Relaxed structures from a DFT study of interstitial Zn near the interface of amorphous Al2O3 on amorphous InGa3Zn2O8

They can include metastable forms and reference structures, such as a clean host or a free molecule. Learned potentials proposed many of the starting structures, and made any amorphous part.

A periodic cell (Al52Ga30In10O158Zn21, charge +2), relaxed in HSE06:
271
Lattice="11 0 0 0 11 0 0 0 25.3497" pbc="T T T"
O 7.822 9.337 0.148
Ga 8.373 3.813 0.176
O 0.266 9.965 0.217
In 2.533 3.924 0.397
Zn 7.265 0.224 0.564
Zn 3.625 0.714 0.632
Ga 9.574 9.197 0.815
O 6.244 7.097 0.943
Ga 5.576 5.221 0.96
O 3.736 5.56 1.007
Ga 3.174 7.334 1.043
O 8.957 5.426 1.097
O 5.781 3.203 1.198
In 10.943 6.176 1.201
O 1.379 7.75 1.207
O 2.968 2.323 1.649
O 0.307 0.979 1.729
O 8.944 2.935 1.704
Zn 10.884 2.89 1.712
O 3.266 10.136 1.688
Zn 7.995 6.901 1.791
Zn 1.39 10.075 1.857
O 8.915 10.526 2.126
O 6.221 0.364 2.2
O 9.77 7.839 2.207
O 0.753 4.497 2.337
Ga 6.047 2.119 2.622
O 3.939 7.809 2.687
O 5.916 5.439 2.845
Ga 10.187 0.4 3.136
Zn 8.437 3.989 3.214
Ga 5.571 7.217 3.322
Ga 2.805 2.02 3.428
O 7.286 7.929 3.402
Ga 3.815 9.874 3.406
In 7.242 10.057 3.48
O 0.333 9.872 3.557
Ga 10.719 8.129 3.801
O 4.625 2.496 3.858
O 7.275 2.523 3.92
O 0.884 6.737 3.883
Zn 4.73 4.518 3.987
O 2.793 0.338 4.065
Ga 1.241 4.805 4.09
O 10.019 1.806 4.317
Zn 2.747 7.142 4.292
O 5.375 9.718 4.34
O 1.773 2.959 4.57
O 3.058 5.24 4.664
O 8.481 5.179 4.663
Zn 8.296 7.009 4.773
O 8.6 10.698 4.93
O 2.913 8.921 4.964
O 5.099 7.208 5.145
Zn 1.554 10.353 5.106
Ga 8.276 1.559 5.163
O 9.776 8.024 5.408
Ga 5.37 2.372 5.592
O 5.774 4.171 5.722
O 0.492 4.64 5.828
Zn 10.682 2.839 5.885
O 6.596 1.105 6.037
Ga 4.544 8.833 5.952
Zn 4.716 5.855 6.405
O 8.752 2.737 6.572
In 2.397 3.797 6.552
In 7.653 4.687 6.59
Zn 10.754 6.196 6.736
In 9.157 9.662 6.722
O 0.483 10.225 6.655
O 3.954 2.351 6.769
O 4.502 10.415 6.959
O 7.116 9.174 7.188
Ga 6.27 10.786 7.327
O 1.353 7.037 7.373
O 0.929 2.409 7.479
O 9.132 5.752 7.523
O 6.214 6.051 7.644
O 3.58 5.053 7.749
Zn 1.426 0.511 7.84
O 4.165 8.045 7.781
Ga 0.846 8.697 7.77
O 8.937 0.206 8.193
O 10.093 8.654 8.359
Ga 4.442 1.897 8.478
In 8.062 2.119 8.564
O 6.129 1.124 8.666
O 7.107 3.975 8.746
Zn 2.863 6.682 8.718
Ga 3.835 9.785 8.668
In 6.163 7.83 8.782
O 1.976 9.595 8.836
O 3.17 0.703 8.919
Ga 5.374 4.835 8.908
Ga 0.368 2.739 9.256
Zn 8.829 5.114 9.314
O 9.637 3.224 9.566
O 5.474 9.688 9.599
O 4.518 3.288 9.666
O 0.267 0.889 9.766
O 1.609 3.961 9.848
Ga 9.482 7.891 9.896
Ga 9.607 10.979 9.925
O 4.848 6.287 9.968
O 7.769 7.28 9.958
Zn 1.962 0.091 10.415
O 10.062 6.239 10.419
Zn 6.271 0.212 10.57
O 8.198 1.045 10.607
O 2.056 6.939 10.584
Ga 3.09 3.359 10.838
O 9.81 9.448 10.968
In 0.742 5.405 11.226
O 3.013 9.778 11.289
O 2.464 1.765 11.52
In 9.181 2.617 11.741
Zn 7.862 6.333 11.768
Ga 4.475 6.36 11.782
Ga 2.206 8.276 11.88
O 3.572 4.676 12.04
O 5.333 1.007 12.066
O 0.001 3.564 12.084
O 8.17 4.453 12.119
O 6.098 6.933 12.413
Zn 3.715 0.102 12.545
O 10.317 1.054 12.802
Ga 1.096 1.538 12.802
Ga 9.884 9.094 12.853
O 3.503 7.466 12.959
O 8.516 7.859 12.962
O 0.651 8.331 12.984
O 0.701 5.659 13.31
Ga 6.21 1.855 13.407
O 1.996 0.042 13.485
O 8.055 2.11 13.62
Ga 6.764 8.26 13.552
O 6.009 3.663 13.678
Zn 4.135 4.134 13.775
Al 7.833 4.103 13.83
O 6.586 10.052 13.784
Al 0.182 4.08 13.867
O 1.394 2.795 14.038
Al 0.745 7.081 14.285
O 9.741 10.029 14.432
Ga 9.472 0.944 14.58
O 9.548 4.044 14.584
O 7.519 5.618 14.794
Al 3.776 7.513 14.805
O 4.235 5.72 15.004
O 5.549 1.37 15.117
O 5.8 7.63 15.093
O 3.427 9.318 15.069
Al 2.054 10.48 15.129
O 2.135 6.838 15.279
O 10.366 7.297 15.322
Al 6.513 10.857 15.32
O 3.338 3.449 15.512
Al 5.902 5.809 15.628
Al 8.807 6.506 15.721
Al 1.535 2.529 15.811
O 0.867 4.316 15.848
O 8.105 0.39 15.909
O 10.581 1.925 15.866
Al 2.574 5.154 15.852
Al 9.998 9.006 15.942
O 2.344 0.962 16.03
O 0.735 9.658 16.02
O 8.312 8.228 16.081
Al 4.848 2.718 16.158
Al 9.874 3.584 16.369
O 5.874 4.148 16.481
O 5.795 9.822 16.525
Al 6.644 8.23 16.731
Al 4.129 9.369 16.71
O 9.069 5.206 16.933
O 8.181 2.901 16.955
O 4.131 7.662 17.007
O 6.758 6.393 17.178
Al 7.396 4.45 17.355
Al 8.077 1.24 17.464
O 4.409 1.964 17.649
O 2.672 5.323 17.597
O 2.988 10.209 17.634
O 1.656 2.59 17.749
Al 1.232 9.637 17.747
Al 2.788 1.039 17.887
Al 2.966 6.994 18.141
O 10.294 9.137 18.084
O 10.442 3.497 18.178
O 1.508 7.98 18.237
O 6.647 0.665 18.33
Al 1.311 4.354 18.337
O 9.476 0.838 18.468
Al 0.041 1.825 18.506
O 6.954 8.567 18.456
O 1.019 0.23 18.556
O 0.247 5.749 18.616
Al 9.581 5.084 18.929
Al 7.367 6.868 18.919
Al 10.865 7.462 18.946
O 7.607 4.811 19.082
O 9.111 6.887 19.069
Al 5.232 1.599 19.196
Al 6.495 10.108 19.344
Al 9.566 10.268 19.32
O 3.502 0.965 19.653
O 4.865 9.387 19.69
O 3.594 6.821 19.766
O 6.012 2.977 20.135
O 2.037 4.261 20.06
O 6.105 6.502 20.124
O 0.604 1.917 20.216
O 8.064 10.089 20.213
Al 1.117 0.168 20.44
Al 6.276 4.753 20.51
O 5.823 0.518 20.62
O 2.245 9.759 20.609
O 9.889 4.71 20.656
O 0.288 7.524 20.671
Al 5.029 7.871 20.662
O 10.566 10.348 20.733
Al 3.906 10.525 20.66
Al 3.062 5.532 20.819
Al 1.434 3.043 21.215
Al 6.659 1.882 21.453
O 4.501 4.721 21.502
Al 0.167 5.827 21.482
Al 1.829 8.159 21.521
O 6.324 8.629 21.726
O 8.335 2.371 21.945
O 1.898 6.263 21.906
O 3.699 8.13 21.923
Al 7.716 9.601 21.879
O 7.291 4.899 22.028
Al 8.983 4.221 22.116
O 1.115 0.43 22.244
O 2.812 2.455 22.219
O 0.54 3.973 22.374
Al 10.739 10.21 22.541
O 4.02 10.941 22.484
Al 4.232 3.402 22.651
O 9.224 9.091 22.671
O 5.717 2.464 22.844
O 9.958 6.014 22.762
O 7.223 0.111 22.87
Al 2.581 0.843 23.013
O 0.915 8.856 23.02
Al 8.536 1.392 23.435
Al 6.714 5.769 23.454
Al 9.418 7.496 23.453
Al 4.256 8.013 23.546
Al 5.492 10.833 23.49
O 10.045 0.524 23.827
O 5.287 6.656 23.832
O 9.339 3.767 23.904
O 7.782 7.089 23.941
Al 0.099 4.022 24.036
O 5.403 9.225 24.243
O 4.114 3.498 24.412
O 2.157 0.636 24.676
Al 5.789 2.648 24.747
O 2.911 8.065 24.686
O 6.703 4.545 24.799
Al 1.083 8.446 24.774
O 5.265 0.878 24.916
O 7.619 1.952 24.867
O 10.34 7.749 24.945
Al 6.64 8.104 24.867
O 1 5.188 24.997
Al 0.421 0.832 25.148
O 0.52 2.657 25.098

A periodic cell (Al52Ga30In10O158Zn21, charge +1, net moment 1 μB), relaxed in HSE06:
271
Lattice="11 0 0 0 11 0 0 0 25.3497" pbc="T T T"
Ga 8.321 3.885 0.117
O 0.272 9.92 0.188
In 2.493 3.892 0.397
O 7.87 8.828 0.438
Zn 3.594 0.724 0.667
Ga 9.622 9.148 0.819
Ga 5.505 5.16 0.988
O 6.054 7.008 0.97
Zn 7.998 1.066 1.121
O 3.664 5.51 1.069
Ga 3.179 7.305 1.052
O 5.722 3.214 1.181
O 1.388 7.734 1.214
O 8.822 5.376 1.301
In 10.92 6.161 1.277
O 8.875 2.837 1.573
Zn 7.976 7.103 1.632
O 0.301 0.935 1.747
O 2.944 2.333 1.685
O 3.264 10.123 1.686
Zn 10.836 2.832 1.8
Zn 1.385 10.009 1.847
O 8.983 10.593 2.029
O 6.394 0.527 2.147
O 9.842 7.838 2.251
O 0.632 4.472 2.402
Ga 5.957 2.201 2.669
O 3.927 7.791 2.697
O 5.92 5.364 2.876
Zn 8.277 4.247 3.063
Ga 10.221 0.332 3.241
Ga 5.59 7.176 3.234
O 7.27 7.968 3.334
Ga 3.797 9.861 3.404
In 7.221 10.078 3.377
Ga 2.765 2.029 3.463
O 0.37 9.841 3.587
O 7.298 2.688 3.834
O 4.584 2.518 3.911
O 0.919 6.723 3.898
Ga 10.746 8.101 3.854
O 2.788 0.339 4.064
Zn 4.712 4.551 4.067
Ga 1.209 4.805 4.13
O 10.053 1.873 4.25
Zn 2.777 7.132 4.308
O 5.38 9.785 4.301
O 1.744 2.968 4.607
O 3.038 5.238 4.728
O 8.477 5.277 4.665
Zn 8.232 7.104 4.77
O 8.664 10.766 4.776
Ga 8.279 1.665 5.046
O 2.943 8.919 4.967
O 5.154 7.219 5.099
Zn 1.596 10.349 5.143
O 9.777 8.039 5.437
Ga 5.342 2.399 5.643
O 5.77 4.186 5.772
O 6.614 1.129 5.926
Zn 10.696 2.844 5.879
O 0.479 4.664 5.87
Ga 4.603 8.852 5.912
Zn 4.74 5.925 6.427
O 8.747 2.772 6.522
In 2.391 3.846 6.597
In 7.68 4.739 6.565
Zn 10.741 6.231 6.745
In 9.181 9.728 6.672
O 0.496 10.247 6.667
O 3.927 2.364 6.804
O 4.519 10.443 6.922
O 7.132 9.217 7.121
Ga 6.293 10.835 7.243
O 1.347 7.055 7.415
O 0.929 2.426 7.492
O 9.138 5.782 7.564
O 6.246 6.087 7.651
O 4.2 8.063 7.74
Zn 1.455 0.543 7.835
O 3.617 5.089 7.774
Ga 0.843 8.722 7.795
O 8.96 0.246 8.156
O 10.089 8.729 8.387
Ga 4.455 1.916 8.504
In 8.075 2.144 8.514
O 6.147 1.141 8.611
Ga 3.861 9.807 8.626
Zn 2.888 6.721 8.723
O 7.113 3.995 8.765
In 6.19 7.869 8.765
O 2.01 9.598 8.843
O 3.191 0.711 8.941
Ga 5.387 4.861 8.907
Ga 0.369 2.744 9.267
Zn 8.824 5.104 9.325
O 9.631 3.22 9.561
O 5.469 9.697 9.6
O 4.538 3.304 9.694
O 0.277 0.894 9.785
O 1.623 3.972 9.843
Ga 9.481 7.905 9.893
Ga 9.619 10.96 9.886
O 4.847 6.317 9.969
O 7.76 7.334 9.989
Zn 1.965 0.088 10.416
O 10.039 6.25 10.446
Zn 6.291 0.212 10.545
O 8.2 1.016 10.591
O 2.064 6.968 10.599
Ga 3.099 3.374 10.845
O 9.827 9.454 10.986
In 0.754 5.434 11.188
O 2.998 9.798 11.336
O 2.473 1.789 11.559
In 9.152 2.585 11.707
Zn 7.881 6.333 11.764
Ga 4.483 6.374 11.779
Ga 2.21 8.287 11.909
O 10.986 3.555 12.001
O 5.347 1.011 12.055
O 8.197 4.447 12.14
O 3.567 4.696 12.051
O 6.11 6.911 12.432
Zn 3.718 0.133 12.547
O 10.327 1.096 12.841
Ga 1.111 1.562 12.838
Ga 9.888 9.086 12.854
O 3.513 7.466 12.975
O 8.526 7.845 12.987
O 0.659 8.325 13.018
O 0.657 5.647 13.303
Ga 6.21 1.854 13.403
O 2.005 0.078 13.521
O 8.052 2.111 13.63
Ga 6.77 8.251 13.555
O 6.011 3.662 13.682
Al 0.088 4.06 13.719
Zn 4.142 4.148 13.776
Al 7.834 4.09 13.839
O 6.59 10.043 13.788
O 1.317 2.86 14.086
Al 0.736 7.057 14.298
O 9.745 10.026 14.433
Ga 9.476 0.942 14.593
O 9.566 4.034 14.602
O 7.529 5.604 14.804
Al 3.774 7.5 14.817
O 4.247 5.714 15.024
O 5.55 1.364 15.114
O 5.806 7.624 15.098
O 3.407 9.303 15.082
Al 2.046 10.48 15.151
O 2.133 6.792 15.278
O 10.367 7.285 15.346
Al 6.517 10.853 15.32
O 3.34 3.437 15.505
Al 5.914 5.802 15.634
Al 8.803 6.501 15.742
O 8.11 0.376 15.916
O 10.579 1.907 15.895
Al 1.499 2.52 15.855
Al 2.604 5.132 15.891
Al 9.994 9.003 15.941
O 2.335 0.964 16.046
O 0.722 9.663 16.039
O 0.907 4.287 16.118
O 8.312 8.227 16.088
Al 4.846 2.707 16.159
Al 9.894 3.57 16.395
O 5.877 4.136 16.485
O 5.789 9.821 16.521
Al 6.639 8.229 16.733
Al 4.124 9.37 16.715
O 9.068 5.186 16.938
O 8.181 2.879 16.955
O 4.139 7.665 17.013
O 6.769 6.39 17.176
Al 7.401 4.425 17.356
Al 8.085 1.22 17.476
O 4.411 1.948 17.648
O 2.737 5.321 17.631
O 2.979 10.204 17.64
O 1.652 2.534 17.811
Al 1.222 9.63 17.767
Al 2.786 1.029 17.914
O 10.29 9.12 18.107
O 10.414 3.462 18.211
Al 1.28 4.351 18.224
Al 2.978 6.997 18.151
O 1.51 7.968 18.221
O 6.651 0.642 18.333
O 9.469 0.812 18.499
O 6.953 8.565 18.456
O 1.004 0.199 18.604
Al 0.037 1.805 18.559
O 0.23 5.744 18.571
Al 9.581 5.066 18.931
Al 7.364 6.862 18.916
Al 10.864 7.446 18.93
O 7.605 4.796 19.077
O 9.106 6.871 19.079
Al 5.236 1.577 19.194
Al 6.499 10.099 19.364
Al 9.56 10.241 19.354
O 3.522 0.944 19.661
O 4.872 9.38 19.712
O 3.576 6.839 19.785
O 1.983 4.269 20.042
O 6.006 2.97 20.107
O 6.082 6.483 20.092
O 8.058 10.054 20.247
O 0.578 1.882 20.271
Al 1.096 0.139 20.488
Al 6.261 4.74 20.479
O 5.841 0.517 20.628
O 9.908 4.679 20.645
O 0.31 7.505 20.645
O 2.244 9.75 20.622
Al 5.02 7.852 20.668
Al 3.909 10.512 20.69
Al 3.033 5.516 20.792
O 10.548 10.313 20.778
Al 1.41 3.053 21.213
Al 6.642 1.905 21.448
O 4.479 4.712 21.47
Al 0.173 5.821 21.466
Al 1.832 8.142 21.523
O 6.329 8.559 21.734
O 1.899 6.249 21.913
O 3.693 8.136 21.928
Al 7.69 9.565 21.914
O 8.322 2.353 21.969
O 7.274 4.879 21.99
Al 8.986 4.257 22.117
O 2.789 2.432 22.206
O 1.109 0.38 22.294
O 0.539 3.972 22.402
O 4.031 10.914 22.51
Al 4.193 3.405 22.633
Al 10.728 10.173 22.587
O 9.92 6.036 22.686
O 9.194 9.072 22.739
O 5.692 2.497 22.819
O 7.196 0.063 22.909
Al 2.587 0.826 23.038
O 0.903 8.807 23.023
Al 8.476 1.319 23.426
Al 6.662 5.729 23.409
Al 9.386 7.457 23.484
Al 4.257 8.037 23.546
Al 5.485 10.838 23.592
O 5.276 6.668 23.815
O 10.005 0.505 23.867
O 9.333 3.881 23.913
O 7.757 6.992 23.941
Al 0.092 4.006 24.063
O 5.431 9.206 24.279
O 4.069 3.556 24.384
O 2.135 0.645 24.697
Al 5.732 2.652 24.726
O 2.917 8.036 24.688
O 7.584 2.019 24.801
O 6.646 4.536 24.768
Al 1.089 8.377 24.77
O 5.109 0.966 24.87
Al 6.578 7.979 24.89
O 0.953 5.178 25.046
O 10.367 7.651 24.951
O 0.481 2.643 25.128
Al 0.412 0.816 25.174
